| Compound | Symmetry | System | Theory | Remark | Result | expt. |
|---|---|---|---|---|---|---|
| AlGaCO | R3m | at 5 GPa | GGA-PBE | - | softest optical mode frequency at q = 0 (negative if unstable) 144.7 1/cm | - |
| In5P4Sb | I-4 | - | MACE-MPA-0 (machine-learned potential) | - | softest optical mode frequency at q = 0 (negative if unstable) 62.76 1/cm | - |
| GaAlN2 | P3m1 | on the lattice of InAlN2 | GGA-PBEsol | - | softest optical mode frequency at q = 0 (negative if unstable) 180.7 1/cm | - |
| Mn3Co | Cmmm | - | SevenNet-l3i5 (machine-learned potential) | - | softest optical mode frequency at q = 0 (negative if unstable) -94.79 1/cm | - |
| Sc2TaNbO8 | P2 | - | MACE-MPA-0+D3(BJ) (machine-learned potential) | - | softest optical mode frequency at q = 0 (negative if unstable) 112.5 1/cm | - |
| silica (SiO2) | P3121 | +1.2% biaxial strain in the (0001) plane | GGA-PBEsol | - | softest optical mode frequency at q = 0 (negative if unstable) 113.3 1/cm; mean high-frequency relative permittivity 2.466; zero-frequency electronic refractive index (directional average) 1.570; optical birefringence (extraordinary minus ordinary) 0.006 | unstrained SiO2 (quartz, P3121): refractive index 1.553 (at 589.3 nm, 293 K), size of the birefringence 0.009 (amethyst quartz); unstrained SiO2 (α-quartz, P3121): electronic permittivity 2.4 |
| rutile tin dioxide | P42/mnm | - | MS2 | - | softest optical mode frequency at q = 0 (negative if unstable) 109.6 1/cm | - |
| NiZnSn2 | P-3m1 | at 7.5 GPa | DFT-LDA | - | softest optical mode frequency at q = 0 (negative if unstable) 142.1 1/cm | - |
| CaMgW2S8 | I-4 | - | PET-OMAD-S (machine-learned potential) | - | softest optical mode frequency at q = 0 (negative if unstable) 37.65 1/cm | - |
| GaAl2BSb4 | P3m1 | - | SevenNet-0 (machine-learned potential) | - | softest optical mode frequency at q = 0 (negative if unstable) 27.33 1/cm | - |
| Li3Ag3NAs | P3m1 | - | MACE-MPA-0 (machine-learned potential) | - | softest optical mode frequency at q = 0 (negative if unstable) -120.9 1/cm | - |
| PbSi4C5 | I-4 | - | PET-MAD-S 1.6 (machine-learned potential) | - | softest optical mode frequency at q = 0 (negative if unstable) 184.6 1/cm | - |
| Pb2SSe | - | nanosheet | GGA-PBEsol | doubtful | softest optical mode frequency at q = 0 (negative if unstable) 21.27 1/cm | - |
| SnSi3 | P-3m1 | -1.5% biaxial strain in the (10-10) plane, other dimensions held | GFN1-xTB (tight binding) | - | softest optical mode frequency at q = 0 (negative if unstable) -26.01 1/cm | - |
| RuNb3O8 | Immm | - | MACE-MPA-0 (machine-learned potential) | - | softest optical mode frequency at q = 0 (negative if unstable) 77.49 1/cm | - |
| Ga2Al2SbAs3 | Cm | - | PET-OMat-S (machine-learned potential) | - | softest optical mode frequency at q = 0 (negative if unstable) 53.94 1/cm | - |
| PdPt2Ni9 | P4/mmm | - | EAM (force field) | - | softest optical mode frequency at q = 0 (negative if unstable) 76.99 1/cm | - |
| L12 Fe3Pt | Pm-3m | at 6 GPa | MACE-MPA-0 (machine-learned potential) | - | softest optical mode frequency at q = 0 (negative if unstable) 136.4 1/cm | - |
| germanium selenide (GeSe) | - | nanosheet, +0.75% biaxial strain in its plane | GGA-PBEsol | - | softest optical mode frequency at q = 0 (negative if unstable) 71.34 1/cm | - |
| boron arsenide (BAs) | P63/mmc | - | DFT-LDA | - | softest optical mode frequency at q = 0 (negative if unstable) 26.20 1/cm | - |
| Cd2SeS | Pmn21 | +1% biaxial strain in the (001) plane | GGA-PBE | - | softest optical mode frequency at q = 0 (negative if unstable) 38.31 1/cm | - |
| Sb2S2Te | I4/mmm | at 4 GPa | GGA-PBEsol | - | softest optical mode frequency at q = 0 (negative if unstable) -43.07 1/cm | - |
| Zr2V2WMo | C2/m | - | SevenNet-0 (machine-learned potential) | - | softest optical mode frequency at q = 0 (negative if unstable) 52.81 1/cm | - |
| hafnium nitride (HfN) | P63/mmc | - | GGA-PBE | - | softest optical mode frequency at q = 0 (negative if unstable) 121.3 1/cm | - |